First-principles data

1. nevskite (bismuth monoselenide), antimony at the bismuth position (site 2 of 3), 4.17% Sb substitution: revPBE+D3(BJ) theoretical highest occupied to lowest unoccupied eigenvalue gap 0.000 eV
2. palladium ditelluride (PdTe2) in No. 205, neutral native tellurium interstitial, 24-atom simulation cell: GGA-PBE theoretical highest occupied to lowest unoccupied eigenvalue gap 0.000 eV
3. RuAl2 in I4/mmm, Mn substituting for Ru, 1 in 9: WC theoretical highest occupied to lowest unoccupied eigenvalue gap 0.000 eV
4. BiSbSe3 in No. 160, tin at the antimony position, site fraction 1/7: PBE+D3(BJ) theoretical highest occupied to lowest unoccupied eigenvalue gap 0.000 eV
5. ZrTiS4 in P-3m1, neutral Zr vacancy, 24-atom cell: LDA (remark: doubtful: the moment doesn't fit the electron count, so bands are partly filled on this k-mesh) theoretical highest occupied to lowest unoccupied eigenvalue gap 0.000 eV
6. In2SeS in R3m, As substituting for S (site 1 of 2), 1 in 8: optB86b-vdW theoretical highest occupied to lowest unoccupied eigenvalue gap 0.000 eV
7. indium mononitride (InN), at a (0001) biaxial strain of -1.5%: r²SCAN theoretical highest occupied to lowest unoccupied eigenvalue gap 0.021 eV
8. ordered AlP0.5As0.5 in No. 156, neutral phosphorus on the aluminum site (site 3 of 6), 48-atom simulation cell: GGA-PBE theoretical highest occupied to lowest unoccupied eigenvalue gap 0.192 eV
9. TiSnS3Se in No. 156: rev-vdW-DF2 theoretical highest occupied to lowest unoccupied eigenvalue gap 0.000 eV
10. magnesium metasilicate (MgSiO3) in No. 12, copper at the magnesium position, site fraction 1/6: HSEsol theoretical highest occupied to lowest unoccupied eigenvalue gap 3.934 eV, total spin moment per cell 1 μB, maximum spin magnetic moment on a single atom 0.709 μB
11. indium(II) telluride (InTe) in No. 187, neutral tellurium vacancy (site 2 of 2), 32-atom simulation cell: rev-vdW-DF2 theoretical highest occupied to lowest unoccupied eigenvalue gap 0.000 eV
12. Pb3SnS4 in No. 123, bismuth at the sulfur position (next to 2 Pb and 4 Sn), 25% Bi substitution: revPBE theoretical highest occupied to lowest unoccupied eigenvalue gap 0.000 eV
13. KMo3Te3 in No. 176: HSE theoretical highest occupied to lowest unoccupied eigenvalue gap 0.000 eV
14. InGaAlP3 in No. 156, tin at the gallium position, site fraction 1/4: LAK theoretical highest occupied to lowest unoccupied eigenvalue gap 0.000 eV
15. CuPt-ordered In0.5Ga0.5As in No. 160, silicon at the gallium position, biaxially strained by +0.8% in the (0001) plane ({111} in cubic notation), substituted fraction 1/7: AM05 theoretical highest occupied to lowest unoccupied eigenvalue gap 0.000 eV
16. ordered Si0.5Ge0.5 in No. 160, manganese at the silicon position (next to 1 Ge and 3 Si), 12.5% Mn doping, in-plane biaxial strain of +2.4%, (0001) orientation (pseudocubic {111}): GGA-PBEsol theoretical highest occupied to lowest unoccupied eigenvalue gap 0.000 eV